Within SCAN, CoCu2In (P4/mmm) (on the lattice of PdCu2In) is found to have a magnetic moment of 0.5 μB per atom.

Within OFR2, ReRhCoSi (F-43m) is found to have a magnetic moment of 0.5 μB per atom.

Within r2SCAN, Na2Rh (Fm-3m) (at 3 GPa) is found to have a magnetic moment of 0.0 μB per atom.

Sr2LaFe3O9 (P-3m1) was studied in SOGGA, where its magnetic moment equals 0.6 μB per atom.

MnPd2Pb (Fm-3m) (+1.2% biaxial strain in the (001) plane) was studied in LDA, where its magnetic moment equals 1.0 μB per atom.

VS2 (vanadium disulfide) (P6_3/mmc) was studied in LDA (VWN), where its magnetic moment equals 0.0 μB per atom.

cesium sodium iron chloride double perovskite (Fm-3m) (+1.5% shear strain between [001] and [110]) was studied in LDA, where its magnetic moment equals 0.5 μB per atom.

antiperovskite Mn3ZnN was studied in PBEsol, where its magnetic moment equals 0.8 μB per atom.

AgMnO2 (C2/m) (-2% biaxial strain in the (100) plane) was studied in TPSS (remark: not the ground state), where its magnetic moment equals 1.0 μB per atom.

Co3InN (Pm-3m) was studied in PBEsol, where its magnetic moment equals 0.5 μB per atom.

Within BEEF-vdW, NiFe5 (P2/m) is found to have a magnetic moment of 2.3 μB per atom.

EuIrGe2 (R-3m) was studied in r2SCAN, where its magnetic moment equals 1.7 μB per atom.

stannite Cu2MnSnSe4 (I-42m) (+2% biaxial strain in the (001) plane) was studied in LDA, where its magnetic moment equals 0.6 μB per atom.

Co3Pt6CuNi2 (C2/m) was studied in PBEsol, where its magnetic moment equals 0.7 μB per atom.

Within PBEsol, ErPtBi (F-43m) (on the lattice of ErPtSb) is found to have a magnetic moment of 0.9 μB per atom.

Within r²SCAN-L, Cr3N (P-6m2) is found to have a magnetic moment of 0.3 μB per atom.